{"compound": "adsorbed CO2 on alpha-cristobalite SiO2(101), 4.9 single SiOH/nm²", "system": "non-dissociative adsorption, θ = 0.61 nm⁻²", "method": "RPBE-D3//r²SCAN+rVV10", "remark": "the same calculation in r2SCAN+rVV10 missed its lab check", "energy of adsorption, negative when adsorption is favorable [eV]": -0.21}
{"compound": "HCl on hydroxylated m-HfO2 (-111) with 2.3 on-top OH, 2.3 bridging OH and 2.3 co-adsorbed H2O molecules per nm²", "system": "non-dissociative adsorption, θ = 0.76 nm⁻²", "method": "ωB97M-V//r²SCAN+rVV10", "remark": "not checked against measurements; at best metastable, as a reacted form is lower in r2SCAN+rVV10", "energy of adsorption, negative when adsorption is favorable [eV]": -0.33}
{"compound": "acetic acid adsorbed on Si(110), with one H on each top Si atom", "system": "non-dissociative adsorption, θ = 0.80 nm⁻²", "method": "ωB97M-V//r²SCAN+rVV10", "remark": "not checked against measurements; at best metastable, as a reacted form is lower in r2SCAN+rVV10", "energy of adsorption, negative when adsorption is favorable [eV]": -0.29}
{"compound": "H2 on Si-terminated tetragonal MoSi2(112) with 16.9 preadsorbed Si atoms/nm²", "system": "slab area 1.24 × 10⁻¹⁴ cm² per cell", "method": "r²SCAN+rVV10//rev-vdW-DF2", "remark": "the same calculation in rev-vdW-DF2 missed its lab check on clean surfaces; the surface itself rearranges; the layer rearranges into a lower form than its reference; the layer has a lower arrangement that the search missed", "E_ad (negative = bound) [eV]": -0.08, "adsorption energy penalty vs. the clean surface (positive = weaker binding) [eV]": -0.02}
{"compound": "PhSH adsorbed on bare RuO2(110)", "system": "non-dissociative adsorption, θ = 0.85 nm⁻²", "method": "r²SCAN+rVV10", "remark": "this method missed its lab check; the slab's magnetism is unchecked; the slab's magnetism is probably much exaggerated; at best metastable, as a reacted form is lower in r2SCAN+rVV10", "energy of adsorption, negative when adsorption is favorable [eV]": -2.28}
{"compound": "SiMe3(OEt) adsorbed on hydroxylated α-Al2O3(0001), with 15.3 bridging OH per nm²", "system": "coverage 0.73 per nm², intact", "method": "r²SCAN+rVV10", "remark": "not checked against measurements", "energy of adsorption, negative when adsorption is favorable [eV]": -0.82}
{"compound": "SiCl3N(CH3)2 adsorbate on (021)-oriented C49 TiSi2 terminated by its Si plane (lattice constants a < c < b)", "method": "RPBE//rev-vdW-DF2", "remark": "the same calculation in rev-vdW-DF2 missed its lab check", "E_ad (negative = bound) [eV]": 0.32, "formation energy referenced to gas-phase CH4, NH3, SiH4, HCl and H2 [eV]": 0.13}
{"compound": "atomic Cl adsorbed on TiN(111), with a full layer of NH in the places of the next N", "system": "θ = 1.08 nm⁻²", "method": "RPA@PBEsol//r²SCAN+rVV10", "remark": "not checked against measurements; an idealized termination", "energy of adsorption, negative when adsorption is favorable [eV]": -2.31}
{"compound": "EtOH adsorbed on fluorinated rutile SnO2(110), with 4.7 terminal F and 4.7 bridging F per nm²", "system": "non-dissociative adsorption, θ = 0.78 nm⁻²", "method": "rev-vdW-DF2//r²SCAN+rVV10", "remark": "not checked against measurements; depends on the slab's thickness", "energy of adsorption, negative when adsorption is favorable [eV]": -0.76}
{"compound": "S adsorbed on a freestanding MoS2 monolayer", "system": "θ = 0.72 nm⁻²", "method": "RPBE-D3//r²SCAN+rVV10", "remark": "not checked against measurements", "energy of adsorption, negative when adsorption is favorable [eV]": -2.02}
{"compound": "β-phase Si3N4(0001) with 6.0 NH2 and 6.0 NH per square nanometre and RuO4 adsorbed on it", "system": "non-dissociative adsorption, θ = 0.67 nm⁻²", "method": "HSE06-D3//r²SCAN+rVV10", "remark": "not checked against measurements; the program warned about an electronic state; the gap nearly closes, so it's sensitive to the cell and method", "energy of adsorption, negative when adsorption is favorable [eV]": -0.46}
{"compound": "aniline adsorbed on Si0.5Ge0.5(100), with OH on each dimer's Si and H on its Ge, on alternate sides of the row", "system": "non-dissociative adsorption, θ = 0.82 nm⁻²", "method": "RPBE-D3//r²SCAN+rVV10", "remark": "not checked against measurements; one random arrangement of the alloy", "energy of adsorption, negative when adsorption is favorable [eV]": -0.75}
{"compound": "SiMe3F adsorbed on bare Mo(110)", "system": "non-dissociative adsorption, θ = 0.89 nm⁻²", "method": "r²SCAN+rVV10", "remark": "this method missed its lab check; at best metastable, as a reacted form is lower in r2SCAN+rVV10", "energy of adsorption, negative when adsorption is favorable [eV]": -0.69}
{"compound": "Ru(C6H6)(tmm) adsorbed on Ru(0001)", "system": "tmm: trimethylenemethane", "method": "optB88-vdW//rev-vdW-DF2", "remark": "the same calculation in rev-vdW-DF2 missed its lab check", "E_ad (negative = bound) [eV]": -1.64, "reaction energy of formation from solid ruthenium, gaseous CH4 and gaseous H2 [eV]": 10.56}
{"compound": "adsorbed C6H6 on β-phase Mo2N(001) with a mixed Mo–N termination", "method": "r²SCAN+rVV10//rev-vdW-DF2", "remark": "the same calculation in rev-vdW-DF2 missed its lab check", "E_ad (negative = bound) [eV]": -2.86, "formation energy with CH4(g) and H2(g) as reference states [eV]": 4.41}
{"compound": "CH2NH/CoAl(110) with mixed Al/Co termination", "method": "r²SCAN+rVV10//rev-vdW-DF2", "remark": "the same calculation in rev-vdW-DF2 missed its lab check; the slab's lower magnetic state isn't used", "E_ad (negative = bound) [eV]": -2.37, "formation energy referenced to gas-phase CH4, NH3 and H2 [eV]": 0.31}